First-principles data

Within PBEsol, Ba-alloyed SrTiO3 perovskite with 1 Ba on the Sr sublattice per 4 formula units ((001) film clamped to the lattice of LaNiO3, space group Cmm2, pseudocubic axes a ≤ b) (remark: not checked against measurements; for one orientation of the dopants; omits the quantum motion that keeps real SrTiO3 non-polar; includes local shifts around the defects) is found to have an average polar displacement of Ti along a of 0.000 Å, an average b-axis polar displacement of titanium atoms of 0.000 Å and an avg. Ti polar shift ∥ c of 0.189 Å.
Within LDA, (Sc, F) co-doped anatase TiO2 (1 Sc_Ti + 1 F_O in 16 f.u.) (energetically preferred among the configurations studied, free of stress, space group No. 25 (Pmm2), a ≤ b (ideal anatase host axes)) (remark: not checked against measurements; includes local shifts around the defects) is found to have an average polar displacement of Ti along a of 0.000 Å, an average b-axis polar displacement of titanium atoms of 0.000 Å, an avg. Ti polar shift ∥ c of 0.011 Å and an ionic contribution to the polarization based on formal charges of 1.5 μC cm⁻².
Within LDA, TiO2 (rutile phase, 8-f.u. supercell, 1 Ti replaced with Sn) ((110) film at +2% biaxial strain, space group Cm, the ideal rutile cell's axes a ≤ b) (remark: not checked against measurements; undoped rutile TiO2 comes out much too soft; includes local shifts around the defects) is found to have an average polar displacement of Ti along a of 0.021 Å, an average b-axis polar displacement of titanium atoms of 0.021 Å and an avg. Ti polar shift ∥ c of 0.031 Å.
Within r2SCAN+rVV10, Ce-alloyed SrTiO3 perovskite with 1 Ce on the Ti sublattice per 8 formula units (stress-free, space group R3, pseudocubic axes a ≤ b ≤ c) (remark: not checked against measurements; omits the quantum motion that keeps real SrTiO3 non-polar; includes local shifts around the defects) is found to have an average polar displacement of Ti along a of 0.101 Å, an average b-axis polar displacement of titanium atoms of 0.101 Å and an avg. Ti polar shift ∥ c of 0.101 Å.